- Mg3NiO4 (space group Cmmm): r2SCAN+U mean atomic spin moment of nickel including its induced spin density 2 μB
- TiNb2Au (space group P4mm): r2SCAN R(450 nm) 53 %, R(550 nm) 59 %, R(633 nm) 61 %, R(650 nm) 62 %